Simulation summary

Q: What does WC give for MgSiO3 (magnesium metasilicate) (Ibam, no. 72) (remark: doubtful: it includes the strain energy of another functional's geometry)?
A: The ΔHf is -2.8 eV atom⁻¹.
Experimentally, MgSiO3 (enstatite, Pbca) has a formation enthalpy of -1547.8 kJ/mol (298 K).

Q: What does HSE06 give for HgCd3Mg2Te6 (P3m1, no. 156)?
A: The calculated VBM–CBM gap is 1.3 eV.